Calculated properties

## tetragonal (P42/nmc) Hf0.5Zr0.5O2 with Cr on 18.8% of the cation sites and compensating vacancies on 4.69% of the O sites, stress-free, one quasi-random Hf13Zr13Cr6O61 cell
DFT-LDA results
remark: not checked against measurements; the tetragonal cell is distorted, and is tetragonal only on average
shortest edge length of the pseudo-cubic unit cell: 4.995 Å
b$_{pc}$ (a$_{pc}$ ≤ b$_{pc}$ ≤ c$_{pc}$): 4.995 Å
length of the longest pseudocubic cell edge: 5.093 Å

## Ti-doped Pbcn Hf$_{0.5}$Zr$_{0.5}$O$_2$ (3.12 cat.% Ti), zero pressure, one Zr$_{16}$Hf$_{15}$TiO$_{64}$ SQS
DFT (PBEsol) results
remark: not checked against measurements
shortest edge length of the pseudo-cubic unit cell: 4.934 Å
b$_{pc}$ (a$_{pc}$ ≤ b$_{pc}$ ≤ c$_{pc}$): 5.189 Å
length of the longest pseudocubic cell edge: 5.688 Å

## monoclinic P21/c ZrO$_2$ with 6.25% cation-site Er doping and 1.56% of O sites vacant for charge compensation, in-plane lattice fixed to the polar phase's (111) plane at +2% biaxial strain, most stable orientation of this phase, one Zr$_{30}$Er$_2$O$_{63}$ special quasirandom structure
DFT (PBEsol) results
remark: not checked against measurements
shortest edge length of the pseudo-cubic unit cell: 4.987 Å
b$_{pc}$ (a$_{pc}$ ≤ b$_{pc}$ ≤ c$_{pc}$): 5.139 Å
length of the longest pseudocubic cell edge: 5.337 Å

## monoclinic (P21/c) Hf0.5Zr0.5O2 with Lu on 12.5% of the cation sites and compensating vacancies on 3.12% of the O sites, stress-free, one quasi-random Hf14Zr14Lu4O62 cell
DFT-LDA results
remark: not checked against measurements
shortest edge length of the pseudo-cubic unit cell: 5.117 Å
b$_{pc}$ (a$_{pc}$ ≤ b$_{pc}$ ≤ c$_{pc}$): 5.156 Å
length of the longest pseudocubic cell edge: 5.265 Å

## antipolar orthorhombic (Pbca) Hf0.5Zr0.5O2 with Sc on 6.25% of the cation sites and compensating vacancies on 1.56% of the O sites, clamped to the polar phase's (111) plane at +1% biaxial strain, in its own lowest orientation, one quasi-random Hf15Zr15Sc2O63 cell
r2SCAN meta-GGA results
remark: not checked against measurements
shortest edge length of the pseudo-cubic unit cell: 5.052 Å
b$_{pc}$ (a$_{pc}$ ≤ b$_{pc}$ ≤ c$_{pc}$): 5.118 Å
length of the longest pseudocubic cell edge: 5.262 Å

## tetragonal (P42/nmc) Hf0.5Zr0.5O2 with Ti on 6.25% of the cation sites, clamped to the polar phase's (111) plane at +2% biaxial strain, in its own lowest orientation, one quasi-random Hf15Zr15Ti2O64 cell
DFT-LDA results
remark: not checked against measurements; the tetragonal cell is distorted, and is tetragonal only on average
shortest edge length of the pseudo-cubic unit cell: 5.009 Å
b$_{pc}$ (a$_{pc}$ ≤ b$_{pc}$ ≤ c$_{pc}$): 5.058 Å
length of the longest pseudocubic cell edge: 5.158 Å

## monoclinic (P21/c) Hf0.5Zr0.5O2 with S on 3.12% of the anion sites, zero pressure, one Hf$_{16}$Zr$_{16}$O$_{62}$S$_2$ SQS
DFT-LDA results
remark: not checked against measurements
shortest edge length of the pseudo-cubic unit cell: 5.081 Å
b$_{pc}$ (a$_{pc}$ ≤ b$_{pc}$ ≤ c$_{pc}$): 5.182 Å
length of the longest pseudocubic cell edge: 5.216 Å

## Hf$_{0.5}$Zr$_{0.5}$O$_2$ with the monoclinic P21/c structure and dual cation substitution by Sc (3.12%) and P (3.12%), zero pressure, one Hf$_{15}$Zr$_{15}$ScPO$_{64}$ SQS
r2SCAN meta-GGA results
remark: not checked against measurements
shortest edge length of the pseudo-cubic unit cell: 5.150 Å
b$_{pc}$ (a$_{pc}$ ≤ b$_{pc}$ ≤ c$_{pc}$): 5.166 Å
length of the longest pseudocubic cell edge: 5.337 Å

## HfO$_2$ in the antipolar Pbca structure with a cation-site Si doping level of 6.25%, in-plane lattice fixed to the polar phase's (001) plane at +1% biaxial strain, most stable orientation of this phase, one Hf$_{30}$Si$_2$O$_{64}$ special quasirandom structure
DFT (PBEsol) results
remark: not checked against measurements
shortest edge length of the pseudo-cubic unit cell: 4.929 Å
b$_{pc}$ (a$_{pc}$ ≤ b$_{pc}$ ≤ c$_{pc}$): 5.038 Å
length of the longest pseudocubic cell edge: 5.317 Å

## Hf$_{0.5}$Zr$_{0.5}$O$_2$, tetragonal, S.G. P42/nmc, 6.25% of cation sites occupied by Si, in-plane lattice fixed to the polar phase's (001) plane at -1% biaxial strain, most stable orientation of this phase, one Hf$_{15}$Zr$_{15}$Si$_2$O$_{64}$ special quasirandom structure
DFT (PBEsol) results
remark: not checked against measurements; the tetragonal cell is distorted, and is tetragonal only on average
shortest edge length of the pseudo-cubic unit cell: 4.968 Å
b$_{pc}$ (a$_{pc}$ ≤ b$_{pc}$ ≤ c$_{pc}$): 5.068 Å
length of the longest pseudocubic cell edge: 5.230 Å

## monoclinic (P21/c) ZrO2 with Sc on 12.5% of the cation sites and Ta on 12.5% of the cation sites, stress-free, one quasi-random Zr24Sc4Ta4O64 cell
DFT-LDA results
remark: not checked against measurements
shortest edge length of the pseudo-cubic unit cell: 5.051 Å
b$_{pc}$ (a$_{pc}$ ≤ b$_{pc}$ ≤ c$_{pc}$): 5.151 Å
length of the longest pseudocubic cell edge: 5.208 Å

## HfO$_2$ + 3.12 at.% Ba (cation basis), orthorhombic Pbca, antipolar, with 1.56% of O sites empty to balance the dopant charge, in-plane lattice fixed to the polar phase's (001) plane at 0% biaxial strain, most stable orientation of this phase, one Hf$_{31}$BaO$_{63}$ special quasirandom structure
DFT (PBEsol) results
remark: not checked against measurements
shortest edge length of the pseudo-cubic unit cell: 5.020 Å
b$_{pc}$ (a$_{pc}$ ≤ b$_{pc}$ ≤ c$_{pc}$): 5.068 Å
length of the longest pseudocubic cell edge: 5.249 Å

## tetragonal (P42/nmc) Hf0.5Zr0.5O2 with La on 12.5% of the cation sites, Ti on 6.25% of the cation sites and compensating vacancies on 3.12% of the O sites, stress-free, one quasi-random Hf13Zr13La4Ti2O62 cell
r2SCAN meta-GGA results
remark: not checked against measurements; the tetragonal cell is distorted, and is tetragonal only on average
shortest edge length of the pseudo-cubic unit cell: 5.147 Å
b$_{pc}$ (a$_{pc}$ ≤ b$_{pc}$ ≤ c$_{pc}$): 5.166 Å
length of the longest pseudocubic cell edge: 5.223 Å

## monoclinic (P21/c) ZrO2 with Sc on 6.25% of the cation sites, compensating vacancies on 1.56% of the O sites and uncompensated vacancies on 1.56% of the O sites, stress-free, one quasi-random Zr30Sc2O62 cell
HSE06 hybrid DFT results
remark: not checked against measurements
shortest edge length of the pseudo-cubic unit cell: 5.153 Å
b$_{pc}$ (a$_{pc}$ ≤ b$_{pc}$ ≤ c$_{pc}$): 5.188 Å
length of the longest pseudocubic cell edge: 5.316 Å

## polar orthorhombic (Pca21) HfO$_2$ with Ce on 6.25% of the cation sites, in-plane lattice fixed to the polar phase's (111) plane at -3% biaxial strain, most stable orientation of this phase, one Hf$_{30}$Ce$_2$O$_{64}$ special quasirandom structure
DFT-LDA results
remark: not checked against measurements
shortest edge length of the pseudo-cubic unit cell: 4.966 Å
b$_{pc}$ (a$_{pc}$ ≤ b$_{pc}$ ≤ c$_{pc}$): 4.985 Å
length of the longest pseudocubic cell edge: 5.127 Å

## P42/nmc-phase Hf$_{0.5}$Zr$_{0.5}$O$_2$ with 3.12% La and 3.12% Sc cation substitution, compensated by vacancies on 1.56% of the O sites, zero pressure, one Hf$_{15}$Zr$_{15}$LaScO$_{63}$ SQS
r2SCAN meta-GGA results
remark: not checked against measurements; the tetragonal cell is distorted, and is tetragonal only on average
shortest edge length of the pseudo-cubic unit cell: 5.107 Å
b$_{pc}$ (a$_{pc}$ ≤ b$_{pc}$ ≤ c$_{pc}$): 5.110 Å
length of the longest pseudocubic cell edge: 5.215 Å